Computed values

When Br6 Ca2 Sr1 in Pbcn is calculated with HSE06 with spin-orbit coupling, the computed energy gap is 5.76 eV.